compound & symmetry & system & method & remark & quadrupole coupling eQVzz/h of ⁵⁹Co [MHz] \\
\hline
periclase (MgO) & - & Co on the Mg site (Co_Mg), charge -1, spin 1, about Oh symmetry, nucleus: Co with 6 O at 2.21 Å, part of the defect and with the most spin & PBEsol on HSE06 geometries & not checked against measurements & 0.00 \\
rutile (TiO2) & - & Co on the Ti site (Co_Ti), charge +2, spin 3/2, about Cs symmetry, nucleus: Co with 6 O at 1.81 to 1.91 Å, part of the defect, 1.83 Å from the atom with the most spin & DD-PBE0 on HSE06 geometries & not checked against measurements; a lower, rearranged state exists & 84.2 \\
antiferrodistortive SrTiO3 & - & Co on the Ti site (Co_Ti), charge 0, spin 1/2, about C1 symmetry, nucleus: Co with 6 O at 1.82 to 1.95 Å, part of the defect and with the most spin & r²SCAN on HSE06 geometries & not checked against measurements; some of the distortion may be the host's own & -144 \\
zinc-blende SiGe & F-43m & Co on Si's site, an ordered alloy, charge -2, spin 3/2, about Td symmetry, nucleus: Co with 4 Ge at 2.36 Å, part of the defect and with the most spin & DFT-HSE06 & not checked against measurements & 0.00 \\